Calculated properties

* demicheleite-(I) (bismuth sulfoiodide), temperature: 900, bands: hse06, carriers: electrons, doping: 19: AMSET without the carriers' screening of phonons (r2SCAN's bands fitted to HSE06's, with spin-orbit coupling) AMSET electron drift mobility at T = 900 K 3 cm2/V·s, AMSET-calculated n-type mobility at 900 K along the axis with the second-highest mobility 1 cm2/V·s, Fröhlich scattering fraction for electrons in the impurity-free crystal at 900 K 96 %, inverse electron lifetime due to polar phonons in the impurity-free crystal at 900 K 663.6 per ps, μ$_e$ (n = 10¹⁹ cm⁻³, 900 K, AMSET) 3 cm2/V·s, σ (AMSET, n$_e$ = 10¹⁹ cm⁻³, T = 900 K) 4 S/cm
* scheelite-type lutetium orthovanadate: AMSET without the carriers' screening of phonons (r2SCAN's bands fitted to HSE06's, with spin-orbit coupling) AMSET electron drift mobility at T = 900 K 1 cm2/V·s, maximum n-type power factor at 900 K (AMSET) 2.5 μW/(cm K²), AMSET thermopower at n = 10¹⁹ cm⁻³ and T = 900 K -564 uV/K, peak dimensionless figure of merit for electron carriers at 900 K with an assumed phonon thermal conductivity κ$_{ph}$ 0.21, AMSET-calculated n-type mobility at 900 K along the axis with the second-highest mobility 1 cm2/V·s, inverse electron lifetime due to polar phonons in the impurity-free crystal at 900 K 751.1 per ps
* Pb2SeS (R-3m), temperature: 900, bands: hse06, carriers: electrons, doping: 19: AMSET without the carriers' screening of phonons (r2SCAN's bands fitted to HSE06's, with spin-orbit coupling) AMSET electron drift mobility at T = 900 K 75 cm2/V·s, AMSET-calculated n-type mobility at 900 K along the axis with the second-highest mobility 76 cm2/V·s, Fröhlich scattering fraction for electrons in the impurity-free crystal at 900 K 98 %, inverse electron lifetime due to polar phonons in the impurity-free crystal at 900 K 153.3 per ps, μ$_e$ (n = 10¹⁹ cm⁻³, 900 K, AMSET) 71 cm2/V·s, σ (AMSET, n$_e$ = 10¹⁹ cm⁻³, T = 900 K) 141 S/cm
* BaMg$_4$SnSb$_2$ (R$\bar{3}$m), temperature: 900, bands: hse06, carriers: electrons, doping: 19: AMSET without the carriers' screening of phonons (r2SCAN's bands fitted to HSE06's, with spin-orbit coupling) AMSET electron drift mobility at T = 900 K 42 cm2/V·s, AMSET-calculated n-type mobility at 900 K along the axis with the second-highest mobility 53 cm2/V·s, Fröhlich scattering fraction for electrons in the impurity-free crystal at 900 K 93 %, inverse electron lifetime due to polar phonons in the impurity-free crystal at 900 K 130.0 per ps, μ$_e$ (n = 10¹⁹ cm⁻³, 900 K, AMSET) 40 cm2/V·s, σ (AMSET, n$_e$ = 10¹⁹ cm⁻³, T = 900 K) 67 S/cm